Computed values

- OH-terminated α-cristobalite SiO2(101), 4.9 single SiOH/nm², reaction O-Hf(MeCp)2(OMe)* + H2O + H2O → O-Hf(MeCp)2(OH)* + MeOH + H2O (co-reactant's ligand exchange; following O-H* + Hf(MeCp)2Me(OMe) → O-Hf(MeCp)2(OMe)* + CH4; the grafted Hf is bonded to one O of the surface), surface supercell of 1.63 nm²: RPBE//r2SCAN+rVV10 (remark: not checked against measurements) binding energy of both co-adsorbed molecules before reaction, negative if bound -0.53 eV, reaction energy with both reactants and products at infinite separation -0.18 eV, energy change from the separated reactants to the separated products, at the energetically preferred site found -0.41 eV, energy of reaction from isolated reactants to adsorbed products, before any product desorbs 0.18 eV, desorption energy E_des of both volatile products -0.36 eV
- mono-H-terminated Si(100)-(2×1) (one H bonded to each dimer atom), etch step (*Si)2(*SiH)SiF + HF(g) + HF(g) → (*Si)2SiF2 + *SiH2 + HF(g) (HF breaking the Si-Si dimer bond, with a second HF as the proton's relay), cell area 1.18 nm²: r2SCAN+rVV10 (remark: not checked against measurements) E_ads of both molecules together before reaction (negative if bound) -0.73 eV, most favorable ΔEr among the sites examined, with reactants and products both at infinite separation -1.59 eV